DFT results

Task: estimate the DFT (r2SCAN) result for Sn<sub>2</sub>Al<sub>3</sub>RuY<sub>3</sub> (space group P-62m, no. 189) (with the lattice vectors of Sc<sub>3</sub>RuAl<sub>3</sub>Sn<sub>2</sub>).
Answer: average nearest-neighbour interatomic distance 2.718 angstrom and Y-site bond length averaged over the 11 nearest neighbours 3.120 angstrom

Q: What does DFT (r2SCAN) give for ZnRh<sub>2</sub>Nb (space group P4/mmm, no. 123) (with the lattice vectors of MoRh<sub>2</sub>Zn)?
A: The average nearest-neighbour interatomic distance is 2.626 angstrom and the Nb-site bond length averaged over the 12 nearest neighbours is 2.752 angstrom.

Task: estimate the DFT (r2SCAN) result for silver zinc phosphate (space group I-4, no. 82) (+1.6% (001) biaxial strain, out-of-plane dimension fixed).
Answer: average nearest-neighbour interatomic distance 1.731 angstrom, smallest first-neighbour distance of zinc 1.961 angstrom and first-shell Zn bond distance (max.) 1.961 angstrom

Q: What does hybrid DFT (HSE06) give for beta-SrCN2 (space group R-3m) (+3.6% shear strain between [11-20] and [0001])?
A: The average nearest-neighbour interatomic distance is 1.580 angstrom, the smallest first-neighbour distance of carbon is 1.228 angstrom and the first-shell C bond distance (max.) is 1.228 angstrom.

Task: estimate the DFT (r2SCAN) result for Pb<sub>3</sub>Se<sub>2</sub>Te (space group Imm2, no. 44) (with the lattice vectors of Hg<sub>3</sub>Se<sub>2</sub>Te).
Answer: average nearest-neighbour interatomic distance 2.856 angstrom and Pb-site bond length averaged over the 4 nearest neighbours 2.975 angstrom

Task: estimate the DFT (r2SCAN) result for NbTi<sub>2</sub>ZrN<sub>4</sub> (space group R3m, no. 160) (with the lattice vectors of ZrTi<sub>2</sub>VN<sub>4</sub>).
Answer: average nearest-neighbour interatomic distance 2.129 angstrom and Nb-site bond length averaged over the 6 nearest neighbours 2.175 angstrom

Task: estimate the HSE06+D3 result for beta-gallium(II) sulfide (under +2.25% shear between [1-100] and [11-20]).
Answer: average nearest-neighbour interatomic distance 2.320 angstrom, smallest first-neighbour distance of sulfur 2.320 angstrom and first-shell S bond distance (max.) 2.335 angstrom

Q: What does DFT (r2SCAN) give for BiYLu<sub>2</sub>O<sub>6</sub> (space group R3, no. 146)?
A: The average nearest-neighbour interatomic distance is 2.210 angstrom, the lattice parameter a is 5.791 angstrom and the Y-site bond length averaged over the 3 nearest neighbours is 2.266 angstrom.

Q: What does DFT-PBEsol give for AlRhMo (space group Imm2, no. 44) (with the lattice vectors of MoRhCu)?
A: The average nearest-neighbour interatomic distance is 2.604 angstrom and the Al-site bond length averaged over the 12 nearest neighbours is 2.663 angstrom.

Task: estimate the DFT (r2SCAN) result for ZnAuNiSr (space group R3m, no. 160) (with the lattice vectors of SrNiCuZn).
Answer: average nearest-neighbour interatomic distance 2.614 angstrom and Au-site bond length averaged over the 6 nearest neighbours 2.582 angstrom

Task: estimate the DFT (r2SCAN) result for cubic diamond (carbon) (under +4.5% shear between [110] and [001]).
Answer: average nearest-neighbour interatomic distance 1.514 angstrom, smallest first-neighbour distance of carbon 1.514 angstrom and first-shell C bond distance (max.) 1.575 angstrom

Task: estimate the DFT (r2SCAN) result for YRbTe<sub>2</sub> (space group R-3m, no. 166) (with the lattice vectors of RbScTe<sub>2</sub>).
Answer: average nearest-neighbour interatomic distance 3.170 angstrom and Y-site bond length averaged over the 6 nearest neighbours 3.052 angstrom

Task: estimate the DFT (r2SCAN) result for vanadium digermanide (space group I4/mmm, no. 139) (under +1.8% shear between [001] and [110]).
Answer: average nearest-neighbour interatomic distance 2.631 angstrom, smallest first-neighbour distance of vanadium 2.631 angstrom and first-shell V bond distance (max.) 2.773 angstrom

Q: What does DFT (r2SCAN) give for In3AlSe6 (space group R3) (+1.5% biaxial strain in the (0001) plane, other dimensions held)?
A: The average nearest-neighbour interatomic distance is 2.643 angstrom, the smallest first-neighbour distance of aluminum is 2.587 angstrom and the first-shell Al bond distance (max.) is 2.642 angstrom.

Q: What does r2SCAN+D3(BJ) give for ordered In<sub>0.25</sub>Ga<sub>0.75</sub>Te<sub>0.5</sub>S<sub>0.5</sub> (space group P3m1, no. 156) (under +2.25% shear between [1-100] and [11-20])?
A: The average nearest-neighbour interatomic distance is 2.506 angstrom, the smallest first-neighbour distance of indium is 2.607 angstrom and the first-shell In bond distance (max.) is 2.761 angstrom.

Q: What does DFT (r2SCAN) give for InAl5P6 (space group C222) (on the lattice of InAl5As6)?
A: The average nearest-neighbour interatomic distance is 2.472 angstrom and the P-site bond length averaged over the 4 nearest neighbours is 2.489 angstrom.

Task: estimate the hybrid DFT (HSE06) result for CaAsH (space group P21/m) (on the lattice of SrAsH).
Answer: average nearest-neighbour interatomic distance 1.951 angstrom and Ca-site bond length averaged over the 3 nearest neighbours 2.769 angstrom

Task: estimate the DFT (r2SCAN) result for SnGeSi<sub>4</sub> (space group I-4m2, no. 119) (under +3.6% shear between [110] and [001]).
Answer: average nearest-neighbour interatomic distance 2.403 angstrom, smallest first-neighbour distance of tin 2.542 angstrom and first-shell Sn bond distance (max.) 2.568 angstrom

Task: estimate the hybrid DFT (HSE06) result for GeCu<sub>2</sub>O<sub>4</sub> (space group Fddd, no. 70) (+2% (110) biaxial strain, out-of-plane dimension fixed).
Answer: average nearest-neighbour interatomic distance 1.824 angstrom, smallest first-neighbour distance of copper 1.942 angstrom and first-shell Cu bond distance (max.) 1.968 angstrom

Task: estimate the DFT (r2SCAN) result for YGaAl3N5 (space group Imm2) (+1.5% biaxial strain in the (100) plane, other dimensions held).
Answer: average nearest-neighbour interatomic distance 1.968 angstrom, smallest first-neighbour distance of yttrium 2.222 angstrom and first-shell Y bond distance (max.) 2.226 angstrom

Task: estimate the r2SCAN+rVV10 result for SnCdSe2 (space group Pmmn) (on the lattice of SnZnSe2).
Answer: average nearest-neighbour interatomic distance 2.693 angstrom and Cd-site bond length averaged over the 4 nearest neighbours 2.693 angstrom

Task: estimate the DFT (r2SCAN) result for BeZn4S5 (space group I-4m2) (on the lattice of BeZn4Se5).
Answer: average nearest-neighbour interatomic distance 2.398 angstrom and S-site bond length averaged over the 4 nearest neighbours 2.413 angstrom

Q: What does hybrid DFT (HSE06) give for Mg3Hg3Se2S4 (space group Cm) (on the lattice of Cd3Hg3Se2S4)?
A: The average nearest-neighbour interatomic distance is 2.546 angstrom and the Mg-site bond length averaged over the 4 nearest neighbours is 2.564 angstrom.

Task: estimate the hybrid DFT (HSE06) result for PbK<sub>2</sub>I<sub>4</sub> (space group C2/m, no. 12) (with the lattice vectors of Rb<sub>2</sub>PbI<sub>4</sub>).
Answer: average nearest-neighbour interatomic distance 3.366 angstrom and K-site bond length averaged over the 12 nearest neighbours 4.175 angstrom

Task: estimate the r2SCAN+D3(BJ) result for SnZr<sub>2</sub>S<sub>2</sub>Se<sub>4</sub> (space group P3m1, no. 156) (with the lattice vectors of Zr<sub>2</sub>TiS<sub>2</sub>Se<sub>4</sub>).
Answer: average nearest-neighbour interatomic distance 2.619 angstrom and Sn-site bond length averaged over the 6 nearest neighbours 2.619 angstrom

Q: What does DFT (r2SCAN) give for HfTiSe4 (space group Pmn21) (on the lattice of HfTiS4)?
A: The average nearest-neighbour interatomic distance is 2.443 angstrom and the first-shell ⟨d⟩ at the Se site is 2.504 angstrom.

Task: estimate the r2SCAN+rVV10 result for VHf<sub>2</sub>SSe<sub>5</sub> (space group P3m1, no. 156) (with the lattice vectors of Hf<sub>2</sub>SnSSe<sub>5</sub>).
Answer: average nearest-neighbour interatomic distance 2.616 angstrom and V-site bond length averaged over the 6 nearest neighbours 2.573 angstrom

Task: estimate the DFT-PBEsol result for RbAuICl (space group Cm) (on the lattice of KAuICl).
Answer: average nearest-neighbour interatomic distance 2.545 angstrom and Rb-site bond length averaged over the 6 nearest neighbours 3.348 angstrom

Task: estimate the DFT (r2SCAN) result for rock-salt chromium monocarbide (+1.6% (110) biaxial strain, out-of-plane dimension fixed).
Answer: average nearest-neighbour interatomic distance 2.086 angstrom, smallest first-neighbour distance of chromium 2.086 angstrom and first-shell Cr bond distance (max.) 2.102 angstrom

Task: estimate the rVV10 result for Sn<sub>3</sub>TaS<sub>5</sub>Se<sub>3</sub> (space group Pm, no. 6) (with the lattice vectors of VSn<sub>3</sub>S<sub>5</sub>Se<sub>3</sub>).
Answer: average nearest-neighbour interatomic distance 2.577 angstrom and Ta-site bond length averaged over the 6 nearest neighbours 2.568 angstrom

Q: What does DFT (r2SCAN) give for Zn<sub>2</sub>AgLa (space group F-43m, no. 216) (with the lattice vectors of ScAgZn<sub>2</sub>)?
A: The average nearest-neighbour interatomic distance is 2.782 angstrom and the La-site bond length averaged over the 8 nearest neighbours is 2.782 angstrom.

Q: What does DFT (r2SCAN) give for V<sub>3</sub>Zr<sub>3</sub>C<sub>5</sub>N (space group P4/mmm, no. 123) (with the lattice vectors of Ti<sub>3</sub>V<sub>3</sub>C<sub>5</sub>N)?
A: The average nearest-neighbour interatomic distance is 2.100 angstrom and the Zr-site bond length averaged over the 6 nearest neighbours is 2.112 angstrom.